Calculated properties

Compound & Symmetry & Case & Functional & Result & experiment \\
\hline
Fe$_2$OCl$_4$ & P2$_1$/m & - & r2SCAN+U+rVV10 & density 3.22 g/cm3 & - \\
InGaV$_2$O$_6$ & P$\bar{1}$ & - & r2SCAN+U & total magnetic moment per atom 0.00 μB/atom & - \\
MgTi2VN4 & R-3m & - & DFT-PBEsol & density 5.10 g/cm3; E$_{hull}$ (compound itself excluded from the hull) 44 meV/atom; density of states at the Fermi energy 0.33 per eV per atom & - \\
CoSO4 & Cmcm & - & r2SCAN+U & highest magnetic moment on any atom 2.62 μ_B; volume magnetization μ$_{0M}$ 0.00 T; energy change from FM to the most stable non-FM ordering -7 meV per magnetic atom & ordered moment = 3.3 μB (CrVO4 type, for Co) \\
Ni$_2$NbSi & Cmcm & - & DFT (r2SCAN) & density 7.80 g/cm3; E$_{hull}$ (compound itself excluded from the hull) 101 meV/atom; cohesive energy E$_c$ 5.63 eV per atom; density of states at the Fermi energy 0.79 per eV per atom & - \\
Zr$_4$PtB$_6$ & P$\bar{6}$m2 & - & DFT (r2SCAN) & bulk modulus B 217 GPa & - \\
CoGa2O5 & P-1 & - & r2SCAN+U & mean atomic volume 9.9 Å^3/atom & - \\
SbSiTe4 & #2 & - & r2SCAN+rVV10 & mean atomic volume 32.8 Å^3/atom & - \\
Sr$_2$RhO$_5$ & P2$_1$2$_1$2$_1$ & - & DFT (r2SCAN) & highest magnetic moment on any atom 1.16 μ_B; volume magnetization μ$_{0M}$ 0.00 T; energy change from FM to the most stable non-FM ordering -4 meV per magnetic atom & - \\
Y$_2$Zr$_2$O$_2$N$_2$I$_3$F & C2/m & - & r2SCAN+rVV10 & density 5.34 g/cm3; E$_{hull}$ (compound itself excluded from the hull) 29 meV/atom; cohesive energy E$_c$ 6.07 eV per atom & - \\
Fe3CoAl6 & P4/mmm & - & DFT (r2SCAN) & formation enthalpy -0.26 eV per atom & - \\
orthorhombic AIS & - & - & hybrid DFT (HSE06) & calculated E$_g$ 1.66 eV & band gap = 1.96 eV (orthorhombic, single crystal) \\
VMoC & Pna2$_1$ & - & DFT (r2SCAN) & formation enthalpy -0.38 eV per atom & - \\
Ba(VO)$_2$(PO$_4$)$_2$·4H$_2$O & P$\bar{1}$ & - & r2SCAN+U & formation enthalpy -2.01 eV per atom & - \\
ThMn$_3$Ni$_2$ & P6/mmm & double counting: fixed, kelvin: 600 & r2SCAN+DMFT at 600 K with a fixed double counting, paramagnetic & paramagnetic DMFT band gap 0.0 eV; largest long-time local moment (z component, paramagnetic DMFT) 2.95 μ_B; largest unscreened (instantaneous) local moment along one axis within DMFT 3.26 μ_B & - \\
W$_2$N$_3$ (ditungsten trinitride) & P6$_3$22 & - & DFT (r2SCAN) & mean atomic volume 10.8 Å^3/atom & - \\
GaAlV$_4$O$_8$ & I$\bar{4}$m2 & - & r2SCAN+U & density 4.94 g/cm3; E$_{hull}$ (compound itself excluded from the hull) -4 meV/atom & - \\
Ta2PtSn3 & P2/c & - & DFT (r2SCAN) & total magnetic moment per atom 0.00 μB/atom & - \\
NiCr2ZrO6 & P-1 & - & r2SCAN+U & density 5.39 g/cm3; E$_{hull}$ (compound itself excluded from the hull) 46 meV/atom & - \\
double perovskite Ca$_2$NiWO$_6$ & - & - & r2SCAN+U & bulk modulus B 160 GPa & - \\
SrF$_2$ (strontium fluoride) & P$\bar{6}$2m & - & hybrid DFT (HSE06) & calculated minimum vertical gap between the valence and conduction bands 9.04 eV & - \\
Co$_2$Al$_2$Si$_3$ & C2/m & - & DFT (r2SCAN) & mean atomic volume 13.8 Å^3/atom & - \\
tetragonal tungsten bronze Sr$_3$Nb$_5$O$_{15}$ & - & - & PBEsol+DMFT at 600 K & spectral weight on magnetic ions normalised to the total at the poorer edge of the DMFT energy gap, assigned 0 if there is no gap or a broad band sets it 0.00 % & - \\
ScIrTe & F$\bar{4}$3m & - & DFT (r2SCAN) & shear elastic modulus 61 GPa; Young's modulus E 160 GPa & - \\